According to rev-vdW-DF2, C–Si bond scission of adsorbed SiC to C* and Si* on Ru(0001) (remark: not checked against measurements) has a ΔrE for separately adsorbed species of -0.31 eV.
According to r2SCAN+rVV10//rev-vdW-DF2, Mo(CO)* → Mo* + CO* on the Mo(111) surface (remark: this method puts whole depositions too far uphill) has a ΔrE for separately adsorbed species of -0.15 eV.